crystal	space group	method	remark	formation enthalpy [eV per atom]
LaAlNb2O8	Cm	DFT (PBE)	-	-2.85
Pt3NiGeSi3	Pm	DFT (PBE)	-	-0.57
Na4SrSe2F2	P4/mmm	PBEsol+D3(BJ)	doubtful: it includes the strain energy of another functional's geometry	-1.72
C14 Mo2Co3Si	-	DFT (PBE)	-	-0.30